Computed values

1. intermetallic YTa2Ga4 (I4/mmm): r²SCAN colour CIELAB (L*) 74, colour CIELAB (a*) 1, colour CIELAB (b*) 0.00, colour CIELAB (C*) 1
2. PrPdIn (P-62m): r²SCAN colour CIELAB (L*) 77, colour CIELAB (a*) -3, colour CIELAB (b*) 6, colour CIELAB (C*) 6
3. Nb2PtGa (P4/mmm): r²SCAN colour CIELAB (L*) 82, colour CIELAB (a*) -1, colour CIELAB (b*) 3, colour CIELAB (C*) 3
4. intermetallic La3IrIn2 (Cmmm): r²SCAN colour CIELAB (L*) 80, colour CIELAB (a*) 2, colour CIELAB (b*) 4, colour CIELAB (C*) 5
5. intermetallic Ti4MnCo3 (P4/mmm): r²SCAN colour CIELAB (L*) 78, colour CIELAB (a*) 1, colour CIELAB (b*) -3, colour CIELAB (C*) 3
6. TiSb2 (Pnma): r²SCAN colour CIELAB (L*) 80, colour CIELAB (a*) 0.00, colour CIELAB (b*) -1, colour CIELAB (C*) 1
7. intermetallic Ti2GaAl6 (C2/m): r²SCAN colour CIELAB (L*) 82, colour CIELAB (a*) 0.00, colour CIELAB (b*) 1, colour CIELAB (C*) 1
8. intermetallic La8Ag2Sn (C2/m): r²SCAN colour CIELAB (L*) 84, colour CIELAB (a*) -1, colour CIELAB (b*) 6, colour CIELAB (C*) 6
9. La2Ni6B (R-3m): r²SCAN colour CIELAB (L*) 78, colour CIELAB (a*) 2, colour CIELAB (b*) 1, colour CIELAB (C*) 2
10. MnInCr4S8 (F-43m): r²SCAN colour CIELAB (L*) 60, colour CIELAB (a*) -1, colour CIELAB (b*) -5, colour CIELAB (C*) 5
11. intermetallic Ca2IrCu3Ga4 (P-4m2): r²SCAN colour CIELAB (L*) 86, colour CIELAB (a*) 2, colour CIELAB (b*) 8, colour CIELAB (C*) 8
12. intermetallic BaAuAl6 (P4/mmm): r²SCAN colour CIELAB (L*) 78, colour CIELAB (a*) 1, colour CIELAB (b*) -5, colour CIELAB (C*) 5
13. yttrium tantalum carbide (Y2Ta2C3) (C2/m): r²SCAN colour CIELAB (L*) 71, colour CIELAB (a*) 3, colour CIELAB (b*) 7, colour CIELAB (C*) 7
14. intermetallic Ca2Zn4InGa3 (P-4m2): r²SCAN colour CIELAB (L*) 80, colour CIELAB (a*) -4, colour CIELAB (b*) 2, colour CIELAB (C*) 4
15. ZrPdPt4 (Cmcm): r²SCAN colour CIELAB (L*) 80, colour CIELAB (a*) 1, colour CIELAB (b*) 0.00, colour CIELAB (C*) 1
16. rubidium yttrium thorium sulfide (Rb3Y2ThS6) (C2/m): r2SCAN+rVV10 colour CIELAB (L*) 42, colour CIELAB (a*) -4, colour CIELAB (b*) -6, colour CIELAB (C*) 7